* tetragonal barium palladium germanide BaPdGe3 (I4mm), neutral vacant Ge site, 4b position, fractional coordinates (0, 0.5, 0.25), germanium-rich conditions: r²SCAN formation energy without structural relaxation 1.19 eV, ΔM_net 0.0 μ_B
* zinc-blende GaAs (F-43m), As on Ga's site next to In on Ga's site: r²SCAN energy of the lowest-lying structure found with net charge +2 and pair distance 5.67 Å, referenced to the closest pair 0.01 eV
* rhombohedral SmSI (R-3m): r2SCAN+rVV10 monolayer thickness between outermost atomic centers 7.59 Å, layer strain upon isolation from the bulk 0.0 %, interlayer d-spacing of the bulk 10.91 Å, closest interlayer contact distance 4.24 Å
* CaCuAs (P63/mmc), Cu vacancy, in the growth that favours it most: r2SCAN with HSE06 band edges (remark: Its formation energy is below zero at every Fermi level, so either the crystal takes up this defect in bulk, or a competing phase that would limit it isn't listed) ΔEf(q = 0) with the Fermi energy at the VBM -0.26 eV, ΔEf(q = -1) with the Fermi energy at the VBM -0.25 eV
* Cu2Hg0.75Co0.25GeS4 (I-42m), random substitutional alloy: r²SCAN average sphere-integrated spin moment magnitude per Co atom 2.28 μ_B
* breyite (CaSiO3) (P-1), (100) surface, ending in O (out of CaO) over O, Ca (out of CaO) and SiO: r²SCAN occupied surface-state energy relative to the VBM 1.00 eV, onset of empty surface states below the bulk CB edge 0.26 eV, isotropic surface stress f (tensile positive) 1.1 N/m
* monoclinic lanthanum manganese vanadium oxide La2MnVO6 (P2_1/c): r2SCAN+U calculated energy band gap 0.71 eV
* monoclinic Ag2CdGeTeSe3 (Cm), vacant Ag site: r2SCAN+rVV10 with HSE06 band edges ε(0/-) − Ev 0.03 eV, Ec − ε(0/-) 0.66 eV